{"formula": "HfO4Zr", "sg": "Pc", "case": "vacant O site adjacent to the H interstitial, polar orthorhombic phase, Hf and Zr in alternate (001) planes, charge -3, on the O site with 2 Zr at 2.04 to 2.16 Å and 1 Hf at 2.13 Å, atom: Zr with 1 H at 2.13 Å and 6 O at 2.14 to 2.85 Å, 2.0 Å from the defect", "xc": "r2SCAN ΔSCF", "remark": "such values missed their lab check, which had only other elements", "Zr 3d BE shift due to initial-state effects, relative to the perfect lattice [eV]": -1.89}